DFT results

DFT (PBE) predicts that LiBH4 in #216 has a magnetic moment of 0.0 μB per atom.

isotropic Eliashberg theory in PBEsol gives Ba2ThP2 in R-3m a superconducting temperature by isotropic Eliashberg theory of 0.0 K.

r2SCAN meta-GGA gives BiPd5Ac4 in #71 a magnetic moment of 0.0 μB per atom.

r2SCAN+rVV10 gives Bi2Au3K2Cs in #12 a magnetic moment of 0.0 μB per atom.

r2SCAN+U gives IrNiBa2O6 in #225 a density of 7.89 g/cm³ and an energy above competing phases of -27 meV/atom.

DFT (PBE) gives Ni6Si2B in P-62m a density of 7.48 g/cm³, an energy above competing phases of -15 meV/atom, a cohesive energy of 5.36 eV/atom and a states at Fermi level of 0.46 per eV per atom.

HSE06, on r2SCAN's cells predicts that β-NaN3 has a HSE06 gap's slope with pressure of -44.0 meV per GPa and a slope of the HSE06 band gap with the logarithm of the volume of 1.13 eV.

r2SCAN meta-GGA gives Be4Rh3 in #12 a formation energy of -0.6 eV per atom.

r2SCAN meta-GGA gives CuY2NaS4 in #63 a volume of 22 Å³ per atom.

DFT (PBE) predicts that ZnLa2BaO5 in #140 has a density of 6.61 g/cm³, an energy above competing phases of 17 meV/atom and a cohesive energy of 5.79 eV/atom.

r2SCAN meta-GGA predicts that Zn2CuGdP3 in #194 has a formation energy of -0.6 eV per atom.

r2SCAN meta-GGA predicts that FeRb2F5 in #123 has a magnetic moment of 0.0 μB per atom.